Compound	Case	Functional	Remark	Result
amorphous In-Ga-Zn oxide (In:Ga:Zn = 1:1:2)	O vacancy with one H 4.0 Å away (charge 0; as H on metal; the missing O was bonded to 2 In and 2 Zn; the metals nearest to the vacant site are Ga at 1.8 Å, In at 2.0 Å, Zn at 2.1 Å, Zn at 2.8 Å and Zn at 3.3 Å)	HSE06 on r²SCAN geometries	not checked against measurements; a learned potential made the glass; this form is never the stable one in HSE06	RMS field spread σB of the whole In, Ga and H EPR hyperfine pattern about its center of gravity 83.2 mT; standard deviation σ of the entire In, Ga and H hyperfine pattern in ESR after removing the nucleus with the largest contribution 33.8 mT; spin participation ratio (as a fraction of a cell of about 160 atoms) 0.057
amorphous gallium zinc oxide with an atomic Ga:Zn ratio of 1:5	O vacancy holding one H (charge 0; as H on metal; the missing O was bonded to 2 Ga and 1 Zn; nearest metals Ga at 1.7 Å, Zn at 2.0 Å, Ga at 2.9 Å, Zn at 3.0 Å and Zn at 3.3 Å)	r2SCAN meta-GGA	not checked against measurements; a learned potential made the glass; it may ionize in a larger cell; this form is never the stable one in HSE06	RMS field spread σB of the whole In, Ga and H EPR hyperfine pattern about its center of gravity 1.9 mT; standard deviation σ of the entire In, Ga and H hyperfine pattern in ESR after removing the nucleus with the largest contribution 1.5 mT; spin participation ratio (as a fraction of a cell of about 150 atoms) 0.042
amorphous In-Ga-Zn-O (In:Ga:Zn = 4:1:1)	O vacancy with one H 4.0 Å away (charge 0; as H on metal; the missing O was bonded to 3 In and 1 Ga; the metals nearest to the vacant site are In at 1.8 Å, In at 1.9 Å, In at 2.5 Å, In at 3.3 Å and In at 3.4 Å)	LAK on r²SCAN geometries	not checked against measurements; a learned potential made the glass; it may ionize in a larger cell; this form is never the stable one in HSE06	RMS field spread σB of the whole In, Ga and H EPR hyperfine pattern about its center of gravity 238.9 mT; standard deviation σ of the entire In, Ga and H hyperfine pattern in ESR after removing the nucleus with the largest contribution 156.1 mT; spin participation ratio (as a fraction of a cell of about 170 atoms) 0.055
amorphous In-Ga-Zn oxide (In:Ga:Zn = 1:4:1)	O vacancy holding one H (charge 0; as H on metal; the missing O was bonded to 3 Ga and 1 Zn; nearest metals Ga at 1.7 Å, Ga at 1.9 Å, Ga at 2.5 Å, Zn at 2.7 Å and Ga at 3.6 Å)	r2SCAN meta-GGA	not checked against measurements; a learned potential made the glass; it may ionize in a larger cell; this form is never the stable one in HSE06	RMS field spread σB of the whole In, Ga and H EPR hyperfine pattern about its center of gravity 642.4 mT; standard deviation σ of the entire In, Ga and H hyperfine pattern in ESR after removing the nucleus with the largest contribution 28.5 mT; spin participation ratio (as a fraction of a cell of about 170 atoms) 0.034
amorphous indium zinc oxide with an atomic In:Zn ratio of 1:5	O vacancy with one H 2.0 Å away (charge 0; as H on metal; the missing O was bonded to 4 Zn; the metals nearest to the vacant site are Zn at 1.9 Å, Zn at 1.9 Å, Zn at 2.3 Å, Zn at 2.4 Å and Zn at 3.4 Å)	LAK on r²SCAN geometries	not checked against measurements; a learned potential made the glass; it may ionize in a larger cell; this form is never the stable one in HSE06	RMS field spread σB of the whole In, Ga and H EPR hyperfine pattern about its center of gravity 6.5 mT; standard deviation σ of the entire In, Ga and H hyperfine pattern in ESR after removing the nucleus with the largest contribution 4.2 mT; spin participation ratio (as a fraction of a cell of about 150 atoms) 0.075
amorphous indium zinc oxide with an atomic In:Zn ratio of 1:2	O vacancy with one H 2.4 Å away (charge 0; as H on metal; the missing O was bonded to 2 In and 1 Zn; the metals nearest to the vacant site are In at 1.8 Å, Zn at 1.8 Å, In at 2.4 Å, In at 3.1 Å and Zn at 3.7 Å)	r2SCAN meta-GGA	not checked against measurements; a learned potential made the glass; this form is never the stable one in HSE06	RMS field spread σB of the whole In, Ga and H EPR hyperfine pattern about its center of gravity 275.6 mT; standard deviation σ of the entire In, Ga and H hyperfine pattern in ESR after removing the nucleus with the largest contribution 7.6 mT; spin participation ratio (as a fraction of a cell of about 160 atoms) 0.061
amorphous gallium zinc oxide with an atomic Ga:Zn ratio of 2:1	O vacancy (charge +1; the missing O was bonded to 3 Ga; nearest metals Ga at 1.6 Å, Ga at 2.1 Å, Ga at 2.2 Å, Ga at 3.1 Å and Zn at 3.3 Å)	LAK on r²SCAN geometries	not checked against measurements; a learned potential made the glass; this form is never the stable one in HSE06	RMS field spread σB of the whole In, Ga and H EPR hyperfine pattern about its center of gravity 89.9 mT; standard deviation σ of the entire In, Ga and H hyperfine pattern in ESR after removing the nucleus with the largest contribution 9.8 mT; spin participation ratio (as a fraction of a cell of about 170 atoms) 0.037
amorphous In-Zn oxide (In:Zn = 5:1)	O vacancy with one H 2.3 Å away (charge 0; as H on metal; the missing O was bonded to 3 In; the metals nearest to the vacant site are In at 1.9 Å, In at 2.1 Å, In at 2.2 Å, In at 2.9 Å and In at 3.3 Å)	LAK on r²SCAN geometries	not checked against measurements; a learned potential made the glass; it may ionize in a larger cell; this form is never the stable one in HSE06	RMS field spread σB of the whole In, Ga and H EPR hyperfine pattern about its center of gravity 165.3 mT; standard deviation σ of the entire In, Ga and H hyperfine pattern in ESR after removing the nucleus with the largest contribution 111.8 mT; spin participation ratio (as a fraction of a cell of about 170 atoms) 0.070
amorphous In-Ga-Zn-O (In:Ga:Zn = 10:1:1)	O vacancy holding one H (charge 0; as H on metal; the missing O was bonded to 2 In and 1 Ga; nearest metals Ga at 2.1 Å, In at 2.4 Å, In at 2.8 Å, In at 3.2 Å and In at 3.5 Å)	r2SCAN meta-GGA	not checked against measurements; a learned potential made the glass; it may ionize in a larger cell; this form is never the stable one in HSE06	RMS field spread σB of the whole In, Ga and H EPR hyperfine pattern about its center of gravity 618.1 mT; standard deviation σ of the entire In, Ga and H hyperfine pattern in ESR after removing the nucleus with the largest contribution 30.2 mT; spin participation ratio (as a fraction of a cell of about 180 atoms) 0.033